Simulation summary

A Mo atom (bonded to 2 O and 2 Cl, and to 2 Mo of the surface) of intact adsorbed MoO2Cl2 on clean Mo(110) (adsorbed at a surface density of 0.89 × 10¹⁴ per cm²) was studied in PBEsol ΔSCF on r²SCAN+rVV10 geometries (remark: not checked against measurements; partly dissociated, with a bond stretched by over 18%; at best metastable, as a reacted form is lower; less sure for a transition metal in a compound), where its Mo 3d5/2 XPS chemical shift vs. Mo bonded to 2 O and 2 Cl in MoO₂Cl₂ vapor with the adsorbate-free surface's work function added equals -6.31 eV.
the gas-phase dissociation RhMeF⁺ → RhF + CH3⁺ was studied in ωB97M-V//ωB97X-D3(BJ) (remark: not checked against measurements), where its ΔE of dissociation at 0 K equals 2.88 eV.
Within HSE06 ΔSCF on r²SCAN+rVV10 geometries, a Ga atom (in C2H6Ga; bonded to 2 C, and to Si of the surface) of the adsorbed product of the step Si-H* + GaMe3 → Si-GaMe2* + CH4 on silicon (100) surface in the 2×1 reconstruction with one hydrogen atom bonded to each dimer atom (adsorbed at a surface density of 0.85 × 10¹⁴ per cm²) (remark: its lab check passed, but had no case like this; its calibration, in a metal, may not carry over; the product may have lower forms) is found to have a Ga 2p3/2 core-level binding energy (CLBE, from the surface's pre-adsorption vacuum level, aligned to one measured peak) of 1121.84 eV.
Within r²SCAN+rVV10//rev-vdW-DF2, WOF₃ (space group P2₁2₁2₁) (remark: open d shells are described poorly without a U; only collinear orders in a small cell were searched) is found to have a total magnetic moment per formula unit of 1 Bohr magnetons and a max. atomic moment of 0.86 Bohr magnetons.
an atom of sulfur replacing aluminum at the coincidence interface joining the (111) face of Al₃Sc to the (0001) face of titanium (Γ = 1/0.87 atoms/nm², 1:4 interface supercell, twisted by 0°, Ti lattice strained -1.6% and -1.6%) was studied in RPBE (remark: the same calculation in r2SCAN missed its lab check; an idealized interface, with no sites tried inside the Ti; the conductor would break within itself first), where its change in Griffith work of interfacial separation per solute atom (Rice-Wang, negative if embrittling), solute on the titanium fracture surface equals -1.67 eV.
An O atom (bonded to 4 In; 2.48 Å from the defect) at an O vacancy holding one H (charge -1; as H on metal; the missing O was bonded to 3 In; nearest metals In at 2.0 Å, In at 2.0 Å, In at 2.2 Å, In at 3.3 Å and In at 3.8 Å) in amorphous InZnO_x (In/Zn = 2/1) was studied in DFT-r2SCAN (remark: not checked against measurements; a learned potential made the glass; the structure isn't a minimum in HSE06; it may ionize in a larger cell; metals trap two of the electrons, and in HSE06 such forms are almost never as stable as charge +1; includes a lasting rearrangement of the glass; without the cell's charged background, about 0.2 eV higher per unit of positive charge; with the core hole its sign may differ), where its O 1s binding energy shift in the initial-state approximation, relative to the O mean in the pristine film equals 0.08 eV and its initial-state oxygen 1s core-electron binding energy minus that of the same atom without the defect equals 0.20 eV.
Interstitial Pt in PtAl2 (space group Fm-3m) was studied in RPBE + defect scattering theory (remark: not checked against measurements; spin-orbit coupling would change it), where its dilute-limit defect resistivity per at.% equals 4.21 μΩ cm per at.%.
N-site B (B_N) in YAl₃N₄ (space group Cm) (ordered alloy, Wyckoff position 2a, neighbors: 2 Al + 2 Y, mean distance 1.99 Å, elemental reservoirs) was studied in DFT-HSE06 (remark: an unsure finite-size correction; not checked against measurements), where its ΔEf(q = +5) with the Fermi energy at the VBM equals -2.94 eV.